Calculated properties

When monoclinic Bi4AsSe4Br (C2/m, #12) is calculated with PBE+D3(BJ), the average distance between Se and its 3 nearest neighbours is 2.873 Å. When monoclinic ordered BiSb3Se2.5S0.5Te3 (Pm, #6) is calculated with PBE+D3(BJ), the average distance between Se and its 3 nearest neighbours is 2.906 Å and the average distance between S and its 3 nearest neighbours is 2.698 Å. When W2Re2S4Te3Se (Pm) is calculated with PBE+D3(BJ), the average distance between Se and its 3 nearest neighbours is 2.535 Å and the average distance between Te and its 3 nearest neighbours is 2.741 Å. We ran r2SCAN+D3(BJ) on monoclinic ordered W0.75Mo0.25SSe (Pm, #6) and found that its average distance between Se and its 3 nearest neighbours is 2.523 Å. When ZrTiSe3S (Amm2) is calculated with PBEsol, the average distance between Se and its 3 nearest neighbours is 2.591 Å.